Simulation summary

* CaZrCd4Sb4 (space group P2/m), -0.5% biaxial strain in the (001) plane: GGA-PBEsol atomic volume 26 Å3/atom
* scandium indium aluminum nitride ScInAlN3 (space group I4mm, No. 107), biaxially strained by +0.5% in the (001) plane: GGA-PBEsol atomic volume 11 Å3/atom
* LaY2AlO6 (space group Pmn21): MACE-MPA-0 (machine-learned potential) atomic volume 14 Å3/atom
* intermetallic TaCoMo (space group P3m1, No. 156): GGA-PBE atomic volume 15 Å3/atom
* SrPbSn2O6 (space group P4/mmm): GGA-PBEsol atomic volume 13 Å3/atom
* Hg4ICl7 (space group Pm): PET-OMat-S (machine-learned potential) (remark: doubtful: it relaxed to a cell whose proportions differ from the given one's by over 8%) atomic volume 36 Å3/atom
* gallium indium nitride GaIn3N4 (space group P3m1, No. 156): PET-OMAD-S (machine-learned potential) atomic volume 14 Å3/atom
* magnesium zinc fluoride MgZnF4 (space group I41/amd, No. 141): GGA-PBE atomic volume 11 Å3/atom